DFT results

Compound & Theory & Remark & Thermochemical threshold at 0 K [eV] \\
\hline
the gas-phase dissociative electron attachment e⁻ + FeCpH(CO) → FeH(CO)⁻ + Cp & B2GP-PLYP-D3(BJ)//ωB97X-D3(BJ) & not checked against measurements & 2.88 \\